Calculated properties

compound; system; theory; remark; result
missing oxygen atom in amorphous In-Ga-Zn oxide with In, Ga and Zn in the atomic ratio 10:1:1; EF = E_CBM, μ = ½E(O₂); HISS; "a learned potential made the glass; not checked against measurements; some of its traps are shallow in r2SCAN, and may ionise in a larger cell"; root-mean-square deviation of the formation energy from its site average, charge 0 0.43 eV
β-Si₃N₄; boron dopant on a silicon site paired with a carbon dopant on a silicon site (B_{Si}–C_{Si}), net spin moment: 2 μB for charge +1, 1 μB for charge 0, metastable defect configuration for charge 0; DD-r2SCAN; "from an extrapolated curve; such barriers missed their lab check, and real ones can be far lower"; hole capture barrier Eb (classical, CCD, initial charge state q = 0) 0.05 eV